With GGA-PBEsol, we obtain for Ru$_2$NbVO$_8$ [Immm] a mean bond length at the V site for 6-fold coordination of 1.906 angstrom.
Calculations on TiVO$_4$ [Pc] with GGA-PBE yield a mean bond length at the V site for 6-fold coordination of 1.943 angstrom.
With GGA-PBEsol, we obtain for TaV3P4 [Cm] a mean bond length at the V site for 6-fold coordination of 2.392 angstrom.
With GGA-PBE, we obtain for Bi2VSbO8 [P-1] a mean bond length at the V site for 6-fold coordination of 1.908 angstrom.
Calculations on VNbC2 [C2/m] with GGA-PBEsol yield a mean bond length at the V site for 6-fold coordination of 2.112 angstrom.
Calculations on Nb4TaVC2N4 [Cm] with r²SCAN yield a mean bond length at the V site for 6-fold coordination of 2.203 angstrom and a mean bond length at the Ta site for 6-fold coordination of 2.209 angstrom.
With GGA-PBE, we obtain for TaNb$_2$VO$_8$ [P-1] a mean bond length at the V site for 6-fold coordination of 2.065 angstrom.
With GGA-PBE, we obtain for HfTiVMoO$_8$ [P2] a mean bond length at the V site for 6-fold coordination of 1.983 angstrom and a mean bond length at the Mo site for 6-fold coordination of 1.988 angstrom.